DFT results

We ran MS0 on Al5NP3As (space group R3m) and found that its average electron effective mass is 0.25 m_0.

When Mg3Zn2Se5 (space group C2/m, #12) is calculated with PBEsol+U, the average electron effective mass is 0.25 m_0.

When Ag3NbSe4 (space group P-43m) is calculated with AM05, the average electron effective mass is 1.20 m_0.

When Li2TlAsS4 (space group I-42m) is calculated with MVS, the average electron effective mass is 0.88 m_0.

When Pb3S2Se (space group C2/c, #15) is calculated with WC (remark: doubtful), the average electron effective mass is 0.12 m_0.

When BaZrAs2O8 (space group P-3, #147) is calculated with PBEsol, the average electron effective mass is 0.60 m_0.

When B4CO4 (space group I-4, #82) is calculated with TASK, the average electron effective mass is 0.53 m_0.

We ran HSE06 on Na2RuI6 (space group R-3, #148) and found that its average electron effective mass is 1.03 m_0.

When Cd3PbSe4 (space group R3m, #160) is calculated with LDA, the average electron effective mass is 0.20 m_0.

We ran optB86b-vdW on MgHg2Te3 (space group Cmc21, #36) (remark: doubtful: the gap is so narrow that the bands may be inverted) and found that its average electron effective mass is 0.03 m_0.

We ran AM05 on PdPbF6 (space group R-3, #148) and found that its average electron effective mass is 1.37 m_0.

We ran LDA on MgGePN (space group I212121, #24) and found that its average electron effective mass is 0.14 m_0.

We ran HSE06 on BaCa3MgTe5 (space group Cm) (remark: doubtful) and found that its average electron effective mass is 0.35 m_0.

We ran TM on Li6AsSb (space group P-6m2, #187) and found that its average electron effective mass is 0.28 m_0.

We ran PBEsol on AgZnAsS4 (space group I-4) and found that its average electron effective mass is 0.24 m_0.

We ran LDA on TeAsI (space group P3m1, #156) and found that its average electron effective mass is 0.57 m_0.